DFT results

Compound, Case, Theory, Remark, Result
Re atom migration along the coincidence-matched Ir(111)/TiN(111) heterointerface with Ti-terminated TiN, "16:13 surface unit cells, twist angle 13.9°, in-plane strain in TiN of 0.8% and 0.8%", GGA-PBEsol, "the same calculation in r2SCAN missed its lab check; an idealized interface; metastable, as the host can rebuild around the defect; not relaxed in its magnetic state", "ΔE_seg (reference: most stable solute site in bulk Ir, negative = segregation favored) 0.15 eV"
Sn at the Σ3 (111)[1-10] symmetric tilt grain boundary (coherent twin) in fcc Ir, 1.3 solute atoms per nm², RPBE, the same calculation in r2SCAN missed its lab check, solute segregation energy from its most stable site in bulk Ir to the most favourable segregation site (negative for exothermic segregation) -0.10 eV